Simulation summary

With HSE06, we obtain for Be₂Zn₃Se₄Te in R3m (under biaxial strain of -3% in the (112̄0) plane) a lowest Γ-point phonon frequency excluding acoustic modes (imaginary reported as negative) of 39.46 cm^-1.

With PET-OMat-S (machine-learned potential), we obtain for CdCuGe₂P₄ in I4̄ a lowest Γ-point phonon frequency excluding acoustic modes (imaginary reported as negative) of 77.25 cm^-1.

Calculations on ilmenite-type ZnSnO₃ in R3̄ (+3.6% axial strain along [0001] at fixed cross-section) with HISS yield a lowest Γ-point phonon frequency excluding acoustic modes (imaginary reported as negative) of 98.75 cm^-1.

With PET-OMat-S (machine-learned potential), we obtain for TiAuZnGa in Pmmm a lowest Γ-point phonon frequency excluding acoustic modes (imaginary reported as negative) of 79.87 cm^-1.

With PBEsol, we obtain for Cs₂K₃NaH₄F₂ in C2 (under biaxial strain of +0.5% in the (001) plane) a lowest Γ-point phonon frequency excluding acoustic modes (imaginary reported as negative) of -53.13 cm^-1, a ⟨ε∞⟩ of 2.705 and a zero-frequency electronic refractive index (directional average) of 1.645.

With GFN1-xTB (tight binding), we obtain for δ′-Ti₂N (under biaxial strain of -3% in the (100) plane) a lowest Γ-point phonon frequency excluding acoustic modes (imaginary reported as negative) of 196.1 cm^-1.

With SevenNet-l3i5 (machine-learned potential), we obtain for Ga₃AlPAs₃ in P3m1 a lowest Γ-point phonon frequency excluding acoustic modes (imaginary reported as negative) of 48.16 cm^-1.

With LDA, we obtain for Au3VSe4 in P-43m a lowest Γ-point phonon frequency excluding acoustic modes (imaginary reported as negative) of 32.88 cm^-1.

Calculations on Hf3ZrO8 in P-4m2 (-1.5% biaxial strain in the (100) plane) with r2SCAN yield a lowest Γ-point phonon frequency excluding acoustic modes (imaginary reported as negative) of -46.07 cm^-1.

Calculations on CaRuPtSi₂ in I4̄m2 with PBEsol yield a lowest Γ-point phonon frequency excluding acoustic modes (imaginary reported as negative) of 144.9 cm^-1.

With PET-MAD-S 1.6 (machine-learned potential), we obtain for Ba₂O in P4/nmm a lowest Γ-point phonon frequency excluding acoustic modes (imaginary reported as negative) of 50.93 cm^-1.

Calculations on Ga2Al5P4Sb3 in R3m with PBEsol yield a lowest Γ-point phonon frequency excluding acoustic modes (imaginary reported as negative) of 32.90 cm^-1.